First-principles data

CoNiAl2 (P4/mmm), +1.5% shear strain between [100] and [001]; PW91; density of electronic states g(E) within roughly 0.2 eV on either side of the Fermi level: 0.459 states/eV per atom; average v_F: 4.896 10⁵ m/s; spin polarization near the Fermi level: 20.17 %; largest atomic spin magnetic moment: 0.528 μB
monoclinic HfO8Si3 (P2); DFT (PBE); electron effective mass m*: 0.90 m0
rhombohedral MgN2Sn (R3m), at 7.5 GPa; SCAN; V/N: 13.3 Å³ per atom
monoclinic LiVO3 (C2/c); DFT (PBEsol); min. Li–1NN distance: 1.976 angstrom; d_max from Li to its first coordination shell: 2.263 angstrom
rhombohedral C3Si2 (R3m), (11-20)-plane biaxial strain: -3%; DFT-LDA; ΔE vs. the undeformed cell: 33.28 meV/atom; average in-plane stress (tensile positive): -19.70 GPa
orthorhombic GeNbSiTi (Pmm2), (001)-plane biaxial strain: +1%; DFT (r2SCAN); density of electronic states g(E) within roughly 0.2 eV on either side of the Fermi level: 0.501 states/eV per atom; ΔE vs. the undeformed cell: 3.209 meV/atom; average in-plane stress (tensile positive): 3.221 GPa
GaSe, 2D form, +1% uniaxial strain along the shortest lattice vector, other dimensions fixed; HSE06@PBE; calculated bandgap: 2.47 eV
orthorhombic NiSi (Pmmn), +2.4% axial strain in the [010] direction; RPBE; density of electronic states g(E) within roughly 0.2 eV on either side of the Fermi level: 0.297 states/eV per atom; average v_F: 5.520 10⁵ m/s; ΔE vs. the undeformed cell: 1.434 meV/atom; longitudinal stress in uniaxial tension (+) or compression (−): 1.974 GPa
trigonal O3ScY (P3m1), same cell size and shape as InScO3; DFT (PBEsol) (remark: without LO-TO splitting); highest-frequency Γ mode without LO–TO splitting: 577 cm-1
NiAs-type CrSb (P6_3/mmc), +1% axial strain in the [11-20] direction; DFT (r2SCAN); density of electronic states g(E) within roughly 0.2 eV on either side of the Fermi level: 0.420 states/eV per atom; average v_F: 5.044 10⁵ m/s; spin polarization near the Fermi level: 71.03 %; largest atomic spin magnetic moment: 3.346 μB [experiment: unstrained CrSb (P63/mmc): ordered moment = 2.7 μB (for Cr, 298 K, neutron diffraction)]
orthorhombic Ag11CuSn4 (Amm2), (001)-plane biaxial strain: +1.6%; DFT (PBE); calculated bandgap: 0.00 eV
HfTi2V2N5 (R-3m), -0.8% uniaxial strain along [0001]; GFN1-xTB (tight binding) (remark: doubtful: it relaxed to a cell whose proportions differ from the given one's by over 8%); V/N: 8.6 Å³ per atom